First-principles data

compound; space group; case; method; remark; result
Al2B6N5P3; P3m1; Se substituting for P (site 1 of 3), 16.7% Se; r2SCAN; doubtful: a label or description may not fit the structure that was computed; mean distance from the doped site to its 4 nearest neighbours 2.231 Å
Nb6C5N; P-31m; -; PBEsol; -; density of states within about 0.4 eV of the Fermi level 0.422 states/eV per atom
Ti6Pb2O; P-3m1; Mn substituting for Pb, 1 in 6; PBEsol; -; substitution energy 1.05 eV
Zr4N5; I4/m; (100)-oriented surface, 7.2 Å film; r2SCAN; -; "mean distance to the nearest neighbour 2.068 Å; distance between the film's outermost nuclei 6.415 Å; shortest distance between two atoms 1.995 Å"
delafossite cuprous aluminate; R-3m; Sb-for-Cu substitution (Sb_Cu), 1 in 13; TM; -; "computed widest gap near the Fermi level 0.806 eV; computed gap between filled and empty levels 0.196 eV"
Sn2Pb3S3Se2; I4mm; (110)-oriented surface, 5.9 Å film; HSE06; -; "mean distance to the nearest neighbour 2.658 Å; distance between the film's outermost nuclei 2.940 Å; shortest distance between two atoms 2.550 Å"
Pt12CrMn3; Im-3m; -; LDA; -; formation energy -0.22 eV per atom
Ga2Cu4Au5; C2/m; (001)-oriented surface, 9.6 Å film; optB88-vdW; doubtful: it includes the strain energy of another functional's geometry; surface energy 1.09 J/m²
AlAu2La2; P4/mbm; -; HSE06; -; density of states within about 0.4 eV of the Fermi level 0.588 states/eV per atom
Sc2SbSe; Pnma; -; r2SCAN-L; -; density of states within about 0.4 eV of the Fermi level 0.536 states/eV per atom
CoLiNa2H6; -; slab model of the (110) surface, about 7 Å thick; PBEsol; -; "lattice constant a 4.932 Å; lattice constant b 6.975 Å; height between the outermost atoms 7.164 Å"
Ag3IrSc4; R-3m; neutral vacancy on the Sc sublattice (V_Sc) (next to 5 Ag, 3 Ir and 6 Sc), 32-atom cell; r2SCAN; -; "mean outward shift of the defect site's first shell of neighbours -0.014 Å; largest shift of a host atom 0.252 Å"
hexagonal SnTi3; -; Na-for-Sn substitution (Na_Sn), 1 in 6; r2SCAN; -; substitution energy 4.04 eV
VTaNa2Se4; P-6m2; (11-20)-oriented surface, 8.6 Å film; optPBE-vdW; -; work function 4.29 eV
Mg2CaAsSb; P3m1; (11-20)-oriented surface, 11.2 Å film; HSE06; -; electron affinity 3.14 eV
SnGe2S3; P21/m; -; PBEsol; -; volume 21.9 Å³ per atom